DFT results

formula, case, functional, remark, Δφ_Bn on switching P from pointing toward the electrode to pointing away from it [eV]
a shorted capacitor of wurtzite Al0.67Sc0.33N (0001) between Al(111) electrodes, "8 cation planes thick, ordered alloy with zigzag chains of the rarer cation, fcc Al strained to fit the film, abrupt single-domain model, with 1/3 H added for each outermost cation at its top interface, at the top electrode", PBEsol on r2SCAN+rVV10 geometries, the same calculation in r2SCAN+rVV10 missed its lab check; an electrode reconstructed; includes any change in the interface's bonding, 0.13